Calculated properties

When TiRh₂Al₅ in Cm is calculated with HSE, the calculated band gap E_g is 0.00 eV.

When ordered LaPd₂Ga₀.₅Al₁.₅ in P4̄m2 (under uniaxial strain of -3.6% in the [001] direction) is calculated with LDA+SOC, the calculated band gap E_g is 0.00 eV.

When BaLaMn₂S₅ in P4/mmm is calculated with HSE, the calculated band gap E_g is 0.00 eV.

We ran HLE17 on Hf2Pt2S3Se5 in P3m1 (-2% uniaxial strain along [1-100]) and found that its calculated band gap E_g is 0.36 eV.

When B19 WIr in Pmma (+3.38% shear strain between [001] and [100]) is calculated with HISS, the calculated band gap E_g is 0.00 eV.

When ordered Ta₀.₅Nb₀.₅N in P3̄m1 is calculated with WC, the calculated band gap E_g is 0.00 eV.

When HfSn₄Se₁₀ in P3̄m1 ((0001) in-plane biaxial strain of -0.5%) is calculated with HSE06@PBE, the calculated band gap E_g is 1.18 eV.

When MgPb₃Sn₂S₆ in P3m1 is calculated with LDA, the calculated band gap E_g is 0.00 eV.